wurtzite AlN, (11-20) facet, film 7.8 angstroms in thickness by vdW-DF-C09 => computed energy gap 2.69 eV [observed: bulk AlN (P63mc): band gap 6.0 eV (direct)]
black As, atomically thin sheet, 4 monolayers by PBE+D3(BJ) => computed energy gap 0.00 eV [observed: bulk As (black arsenic, Cmce): band gap 0.3 eV (direct, bulk)]
orthorhombic LiAlBr4 (Cmmm, No. 65), (100) facet, film 16.8 angstroms in thickness by PW91 => computed energy gap 0.82 eV
monoclinic TiGe2O6 (C2, No. 5), (001) facet, film 5.8 angstroms in thickness by HSE06 => computed energy gap 4.20 eV
MoPt2-type VNi2, (001) facet, film 18.8 angstroms in thickness by PBE => computed energy gap 0.00 eV
rhombohedral Ge2SiC (R3m, No. 160), (11-20) facet, film 5.3 angstroms in thickness by rSCAN => computed energy gap 0.00 eV
Sc2Co2SnSi (Fmm2) by LDA => computed energy gap 0.00 eV
triclinic SnGeTeSe (P1, No. 1) by HSE06 => computed energy gap 0.22 eV
α-V2O5 (Pmmn, No. 59), (010) facet, film 17.5 angstroms in thickness by LDA => computed energy gap 0.87 eV [observed: bulk V2O5 (Pmmn): band gap 2.23 eV]
cubic CdPt3 (Pm-3m, No. 221) by PBEsol => computed energy gap 0.00 eV
rhombohedral InS (R3m, No. 160) by revPBE+D3(BJ) => computed energy gap 0.81 eV [observed: InS (β, orthorhombic, Pnnm): band gap 2.07 eV (indirect)]
monoclinic HfSnO4 (P21/m, No. 11), (010) facet, film 7.0 angstroms in thickness by r²SCAN => computed energy gap 3.38 eV